Calculated properties

* monoclinic Bi2Te2O7 in C2/m: PBEsol G_VRH 23.84 GPa, VRH-averaged elastic modulus E 58.87 GPa, Voigt-Reuss-Hill Poisson ratio ν_VRH 0.235, polycrystalline longitudinal elastic wave velocity vl 3.057 km/s, vt (polycrystal) 1.800 km/s, elastic-constant Debye temperature TD 235.2 K
* Zr4AuGa in P4/mcc, (101) surface, 8.4 Å film: HSE06 theoretical Eg 0.00 eV
* orthorhombic MgPd3O6 in Cmmm, point defect Cu_Pd (6-fold site), 1 in 12: MACE-MPA-0+D3(BJ) (machine-learned potential) substitution energy E_sub 0.45 eV
* triclinic Cu4Zn2Sn2CSe7 in P1, close pair: mBEEF (remark: doubtful: it includes the strain energy of another functional's geometry) defect–defect interaction energy (negative if attractive) 0.078 eV